| formula | symmetry | system | method | remark | result |
|---|---|---|---|---|---|
| Hf$_4$CoBi$_2$ | C2/c | iridium replacing cobalt, on 1 of 4 sublattice sites | hybrid DFT (HSE06) | - | DOS within ~0.4 eV of E$_F$ 0.480 states/eV per atom |
| (11$\bar{2}$0) Sr$_2$Zn$_2$GeSn surface | P$\bar{6}$m2 | 6.7 Å thick | DFT (r2SCAN) | - | surface energy per unit area 0.95 J/m² |
| Sc$_5$AgSe$_8$ | I$\bar{4}$m2 | zirconium replacing scandium (4-fold site), on 1 of 10 sublattice sites | DFT (PBEsol) | - | unit-cell edge length a 7.873 Å; lattice constant c 11.12 Å; mean dopant–neighbour distance over the 4 closest atoms 2.548 Å; lattice volume change on a per-atom basis 0.034 % |
| NaAgGa2S4 | I-4 | neutral S-on-Ag antisite, 32-atom cell | r²SCAN+D3(BJ) | - | total spin moment per cell 1 μB; highest spin moment of any atom 0.397 μB |
| (010) Mg$_8$Au$_3$Sn$_2$ surface | Cmmm | 13.7 Å thick | DFT (PBEsol) | - | WF 4.40 eV |
| Pb$_4$F$_7$I | Cmcm | neutral vacancy on the lead sublattice (11-fold site), 24-atom simulation cell | DD-PBE0 | doubtful: the cell's symmetry or starting geometry may have kept it from a lower structure | calculated maximum bandgap in the neighbourhood of the Fermi energy 2.327 eV; calculated E$_{LUMO}$ − E$_{HOMO}$ 2.172 eV |
| Sc5Zr3N8 | R-3m | P substituting for N (next to 3 Sc and 3 Zr), 1 in 16 | v2-sregTM | - | DOS within ~0.4 eV of E$_F$ 0.209 states/eV per atom |
| Rb$_2$NbBr$_2$I$_4$ | C2/m | tellurium replacing iodine (3-fold site), on 1 of 16 sublattice sites | DFT (r2SCAN) | - | unit-cell edge length a 10.43 Å; cell length b 11.77 Å; lattice constant c 7.769 Å; average distance from the dopant atom to the nearest neighboring atom 2.541 Å; lattice volume change on a per-atom basis 0.029 % |
| (10$\bar{1}$0) CoSn$_8$ surface | P$\bar{6}$2m | 20.8 Å thick | hybrid DFT (HSE06) | - | WF 4.30 eV |
| PtNi$_2$Sn$_4$ | R$\bar{3}$m | - | DFT (r2SCAN) | - | V/N 19.1 Å³/atom |
| Na2LiAu3C6 | R32 | - | DFT (PBEsol) | doubtful | lattice constant c 15.48 Å |
| TaPd | P4/nmm | molybdenum replacing tantalum, on 1 of 16 sublattice sites | MS1 | doubtful: it includes the strain energy of another functional's geometry | substitution energy 1.07 eV |